Compound  Space group  Case  Method  Remark  Result
SiO$_2$/Si(110) interface  -  Si atom (bonded to 1 O at 1.61 Å and 3 Si at 2.33 Å; bonded to the added O; 6.4 Å into the Si from the interface) at interstitial O (charge 0; 7.9 Å into the Si from the interface) in a stack  HSE06 ΔSCF  atoms' shifts narrowly missed their lab check; one small model of the interface; the frozen core made Si's shifts 12% too large in test molecules  defect-induced shift in the Si 2p binding energy of the same atom 0.57 eV
monoclinic O$_2$Zr  #14  Vac$_{\mathrm{O}}$–Ca$_{\mathrm{Zr}}$ pair, charge -1, spin 1/2, on the O site with 3 Zr at a mean 2.09 Å, about C1 symmetry, nucleus: Zr with 6 O at 2.05 to 2.27 Å, 3.48 Å from the atom with the most spin  DD-PBE0 on HSE06 geometries  -  net spin within the atom's Voronoi cell 0.244 electrons
reaction Si(SiH$_3$)(OH)$_2$-SiH$_3$ + H2O (Si-Si cleavage, aqueous, Si cluster model)  -  6 further explicit waters, in pure water, associative path  LC-ωPBE-D3(BJ)/SMD//B3LYP-D4  this method missed its lab check; in ωB97M-V/SMD it lies below a neighboring minimum, so is no barrier from that side  ΔG‡(TS1) vs. separated reactants (Si–O formation + H transfer, 25 °C) 69.5 kJ mol⁻¹
H_i defect in amorphous Ga-Zn oxide, cation ratio Ga:Zn = 1:5  -  -  HSE06 (relaxed in HSE06) + transition-state theory with r2SCAN prefactors  a learned potential made the glass; the activation energy is too high, to judge by measurements  sample-to-sample standard deviation of the diffusion activation energy, charge +1, 100–400 °C 0.22 eV